Calculated properties

## Pd₂AuZn(110) surface (#225), film 11.0 angstroms in thickness
HSE06 results
density of states within about 0.2 eV of the Fermi energy: 0.177 states/eV per atom

## MgPbBr₄ (#10), Sn_Pb center, substitution level 1/4
r2SCAN+D3(BJ) results
unit-cell edge length a: 6.288 angstrom
cell length b: 4.020 angstrom
c: 7.333 angstrom
mean dopant–neighbour distance over the 6 closest atoms: 2.976 angstrom
change in average atomic volume: -0.520 %

## BiInTe3 (Cm)
SevenNet-l3i5+D3(BJ) (machine-learned potential) results
remark: doubtful
V/N: 31.6 Å3/atom

## TaWReS₆ (#8), two-dimensional crystal, 1-layer slab
rVV10 results
valence band maximum below the vacuum level: 5.81 eV

## AgSO₄ (#2), neutral Vac_O center (site 4 of 4), 36 atoms per supercell, pure elements as reference
r2SCAN+D3(BJ) results
remark: doubtful: it includes the strain energy of another functional's geometry
E_form: 1.82 eV

## La₆IrTe₂ (#189)
PBEsol results
bulk elastic modulus: 57 GPa

## SnHg₃S₄(100) surface (#121), film 6.0 angstroms in thickness
r2SCAN results
average nearest-neighbour interatomic distance: 2.357 angstrom
film thickness (nucleus to nucleus): 6.296 angstrom
smallest interatomic separation: 2.331 angstrom

## D019 WIr3 (P63/mmc), Pd substituting for Ir, 1 in 18
rev-vdW-DF2 results
density of states within about 0.4 eV of the Fermi energy: 0.609 states/eV per atom

## CaIrNi (#12)
r2SCAN results
unit-cell edge length a: 8.976 angstrom
cell length b: 5.190 angstrom
c: 5.135 angstrom

## Ti6Ga2P (P-62m), Ge substituting for Ga, 1 in 6
HSE06 results
density of states within about 0.4 eV of the Fermi energy: 0.538 states/eV per atom

## TiPtS₃Se (#8), neutral Vac_Ti center, 36 atoms per supercell, pure elements as reference
rev-vdW-DF2 results
remark: doubtful: it includes the strain energy of another functional's geometry
E_form: 5.86 eV

## In2GaP2Sb (Cm), Mg substituting for In (next to 3 P and 1 Sb), 1 in 12
LDA results
remark: doubtful: it includes the strain energy of another functional's geometry
substitutional energy: -0.44 eV

## Sc₂InN₃(010) surface (#59), film 6.8 angstroms in thickness
HSE06 results
valence band maximum below the vacuum level: 4.37 eV

## Ti₂Si₃ (#69), Zr_Ti center (11-fold site), substitution level 1/12
r2SCAN+SOC results
substitutional energy: -0.47 eV

## Hf4TiC5 (I4/m)
OFR2 results
calculated band gap: 0.00 eV

## zircon-type YVO₄, Pb_V center, substitution level 1/6
mTASK results
remark: doubtful
calculated largest eigenvalue gap in the neighborhood of the Fermi level: 3.768 eV
observed: undoped YVO4 (I41/amd): band gap 3.5 eV (host of activated phosphor)

## Cd₆HgS₃Te₄ (#160)
HSE06 results
calculated largest eigenvalue gap in the neighborhood of the Fermi level: 0.468 eV
calculated occupied-unoccupied gap: 0.468 eV

## VCo4Ga3 (I4/mmm), (100) surface, 6.0 Å film
PBEsol results
density of states within about 0.2 eV of the Fermi energy: 0.702 states/eV per atom
largest local magnetic moment (spin contribution): 0.000 Bohr magnetons

## PtTe (#166), Mg_Pt center, 7.14% Mg doping
LDA results
density of states within about 0.4 eV of the Fermi energy: 0.495 states/eV per atom

## Zr3Fe2Ir (P4/mmm), (110) surface, 6.8 Å film
LDA results
remark: doubtful: it includes the strain energy of another functional's geometry
γ_surf: 2.47 J/m²

## FeRhS₄(010) surface (#14), film 8.2 angstroms in thickness
HSE06 results
density of states within about 0.2 eV of the Fermi energy: 0.266 states/eV per atom

## SrMgCu₂ (#194), neutral Cᵢ center, cell size N_atoms = 32
r2SCAN+SOC results
density of states within about 0.4 eV of the Fermi energy: 0.448 states/eV per atom

## ScRhGa₅ (#123), neutral Vac_Rh center, cell size N_atoms = 28
HSE03 results
density of states within about 0.4 eV of the Fermi energy: 0.296 states/eV per atom

## In₂Ti₂O₇(110) surface (#12), film 15.6 angstroms in thickness
HSE06 results
γ_surf: 0.95 J/m²

## Sc₈C₂O (#12), neutral Vac_C center, cell size N_atoms = 33
PBEsol results
density of states within about 0.4 eV of the Fermi energy: 1.146 states/eV per atom

## RuNiCu2Al4 (Amm2), Zn substituting for Al (site 1 of 2), 1 in 16
r2SCAN results
density of states within about 0.4 eV of the Fermi energy: 0.292 states/eV per atom

## Na₂TlPO₄ (#121)
PBEsol+D3(BJ) results
calculated band gap: 3.34 eV

## TiIr₅(010) surface (#65), film 11.6 angstroms in thickness
r2SCAN+SOC results
vacuum work function: 5.07 eV

## FePd₃ (#194), Mo_Fe center, substitution level 1/6
r2SCAN+rVV10 results
remark: doubtful: it includes the strain energy of another functional's geometry
substitutional energy: 0.40 eV

## Sc₃In₃Ga₂N₈ (#12), P_N center (site 5 of 5), substitution level 1/24
r2SCAN+D3(BJ)-ATM results
calculated largest eigenvalue gap in the neighborhood of the Fermi level: 1.131 eV
calculated occupied-unoccupied gap: 1.131 eV

## LiBiF4 (I41/a), (101) surface, 9.6 Å film
PBEsol results
CBM depth below vacuum: 1.98 eV

## In2Ga6Se7S (P3m1), Cl substituting for Se (site 3 of 7), 1 in 21
rVV10 results
remark: doubtful
cell spin magnetic moment: 0.341 Bohr magnetons
largest local magnetic moment (spin contribution): 0.028 Bohr magnetons